Calculated properties

An In atom (with a share of the trapped electrons; neighbours O at 2.17, 2.22, 2.28 and 2.42 Å; nearest metal Zn at 2.64 Å; 1.41 Å from the defect) at an O vacancy (charge 0; the missing O was bonded to 2 In and 2 Zn; nearest metals In at 1.4 Å, Zn at 2.0 Å, Zn at 2.0 Å, Zn at 3.3 Å and Ga at 3.3 Å) in amorphous InGaZnO<sub>4</sub> generated with a cooling rate of 270 K/ps was studied in r²SCAN ΔSCF (remark: not checked against measurements; a learned potential made the glass; the structure isn't a minimum in HSE06; includes a lasting rearrangement of the glass), where its In 3d core-level binding energy shift relative to the In average in the defect-free film equals -0.22 eV.